Computed values

(001)-oriented polar orthorhombic Hf$_{0.5}$Zr$_{0.5}$O$_{2}$ (space group Pca2_1) between short-circuited tantalum-terminated TaN(111) electrodes, 8 cation planes thick, ordered alloy, rock-salt TaN strained to fit the film, abrupt single-domain model, polarization counted from cubic fluorite, with 1 O removed for each outermost cation at its top interface, polarized toward the top interface by TASK on r²SCAN+rVV10 geometries (remark: not checked against measurements; an electrode reconstructed) => through-thickness electric field in the film (positive along P, negative against it) -3.5 MV/cm
diamond cubic Si [No. 227], Au–Si complex (Au$_{Si}$–Si$_{i}$), total magnetic moment 0 μB for q = +1 and 1 μB for q = 0 by DFT-r2SCAN (remark: it has rearranged away from the named sites; one charge is never the lowest (negative U); one vibration describes it poorly; such values missed their lab check) => Huang–Rhys factor for lattice relaxation after the charge-state change 0 → +1, evaluated in charge state +1 28, energy of the effective phonon mode at charge +1, 1D configuration coordinate for the +1/0 transition 6 meV, energy of the effective phonon mode at charge 0, 1D configuration coordinate for the +1/0 transition 8 meV
1L-ZrSe$_{2}$ on polar 1L-Al$_{2}$Se$_{3}$ (α-In$_{2}$Se$_{3}$ type), 1×1 polar layer strained to the 1×1 ZrSe$_{2}$ lattice, with its polarization and tetrahedrally coordinated side toward the overlayer by rev-vdW-DF2 (remark: not checked against measurements; rough, as the gap is nearly or fully closed) => E$_{VBM}$ − E$_{vac}$ (top side) -5.359 eV, E$_{CBM}$ − E$_{vac}$ (top side) -5.363 eV
initially bare 4H-SiC(11-20), after adsorbing 14.9 S per nm², 1.07 nm² cell by r²SCAN+rVV10 (remark: a rebuilt layer, which a real surface needn't reach) => number of back bonds broken in the simulation cell 15
clean c-TaN(100) with a distorted structure, C atom (bonded to 3 H and Pt; C-Pt 2.03 Å) of intact adsorbed Pt(MeCp)Me3, coverage 0.65 × 10¹⁴ cm⁻² by RPBE ΔSCF on r²SCAN+rVV10 geometries (remark: not checked against measurements; the thin slab distorts; the surface is metastable, as it has a lower form; partly dissociated, with a bond stretched by over 18%; the slab is probably too thin, so it may be 0.4 eV off) => C 1s binding energy plus the adsorbate-free surface's work function, minus the 1s binding energy of C bonded to 3 H and Pt in gas-phase Pt(MeCp)Me3 -1.50 eV
Pd at the Ru(0001)/O-terminated α-quartz SiO$_{2}$(0001) coincidence interface, solute at its lowest-energy site, one per 0.82 nm², with SiO$_{2}$ strained -0.9% and -0.9% to fit a 13:4 surface-cell match at 13.9° rotation by DFT-r2SCAN (remark: an idealized interface, with no sites tried inside the SiO2) => distance between the palladium solute and its closest ruthenium neighbor 2.66 Å, distance between the palladium solute and its closest oxygen neighbor 2.74 Å, distance between the palladium solute and its closest silicon neighbor 3.55 Å, net atomic charge of the Pd solute (Bader) -0.08 e, volume of the Voronoi polyhedron around the Pd solute 15.6 Å^3
initially bare Ru(10-10), after adsorbing 4.4 S per nm², 0.92 nm² cell by r²SCAN+rVV10 (remark: r2SCAN+rVV10's magnetism here may be an artefact) => mean Bader charge per added sulfur atom bonded to 4 Ru -0.54 e, mean length of the S-Ru bonds formed by added S with Ru coordination number 4 2.374 Å
the reactant complex of the gas-phase abstraction Al(C2H5)3 + Cl → Al(CH3CH)(C2H5)2 + HCl, doublet by ωB97X-D3(BJ) => entropy relative to the separated reactants at 298 K and 1 bar -106.9 J/(mol K), r_Al–Cl (extra reactant–reactant bond) 2.14 Å, Mayer bond index of the additional Al–Cl bond joining the two reactants 1.08, Σq_Hirshfeld (atoms of reactant 1) 0.27 e, sum of atomic spin populations over the first reactant 0.98
amorphous In-Ga oxide (In:Ga = 1:2), O atom (neighbours Ga at 1.84 Å (which has 4 O), Ga at 1.90 Å (5 O), Ga at 1.98 Å (5 O); 2.42 Å from the defect) at an O vacancy with two H 3.5 and 4.1 Å away (charge 0; as two H on metals; the missing O was bonded to 1 In and 2 Ga; the metals nearest to the vacant site are Ga at 2.0 Å, In at 2.0 Å, Ga at 2.3 Å, In at 3.0 Å and In at 3.5 Å) by r²SCAN ΔSCF (remark: not checked against measurements; a learned potential made the glass) => O 1s chemical shift in binding energy, referenced to the average of all O sites in the defect-free film -0.32 eV
I elimination from adsorbed SiH$_{2}$I$_{2}$ to adsorbed SiH$_{2}$I on Si-terminated NiSi$_{2}$(111) already carrying 6.1 I/nm², cell cross-section 1.15 nm^2 by rev-vdW-DF2 (remark: this method missed its lab check on clean surfaces' barriers) => activation energy from the adsorbed reactant 0.73 eV, E$_{a}$,rev (from separately adsorbed products) 0.70 eV, saddle-point energy with respect to the gaseous reactant 0.22 eV
cubic Y2O3 [Ia-3], Ge on Y's site next to N on O's site, charge +1, spin 1/2, on the Y site with 6 O at a mean 2.28 Å, about C1 symmetry, nucleus: N with 1 Ge at 1.86 Å and 3 Y at 2.54 to 2.64 Å, part of the defect and with the most spin by r²SCAN on HSE06 geometries (remark: the sign means little, as η is near 1) => ¹⁴N quadrupole coupling constant e²qQ/h -4.80 MHz
hydroxylated MgO(111), with 13.1 bridging OH per nm², reaction O-H* + Ti(NMe2)4 → O-Ti(NMe2)3* + HNMe2 (first ligand exchange), slab area 0.91 nm² per cell by r²SCAN+rVV10 (remark: crowded by its periodic images) => ZPE contribution to E$_{a}$ (from the adsorbed state) -0.11 eV, zero-point vibrational energy (ZPVE) correction to the transition state energy with respect to the isolated reactants -0.11 eV